First-principles data

crystal	symmetry	method	largest persistent d-electron local moment in the paramagnet [μ_B]	maximum equal-time d-shell moment [μ_B]	quasiparticle mass renormalisation
monoclinic AlCu2Co3	C2/m, #12	PBEsol+DMFT	0.877	1.610	2.278
TiTe	P-6m2	PBEsol+DMFT	0.127	1.705	1.268
Au3Pd	I4/mmm	PBEsol+DMFT	0.018	0.623	1.013
trigonal HfNb2Ba3O9	P-3m1, #164	PBEsol+DMFT	0.293	1.487	1.316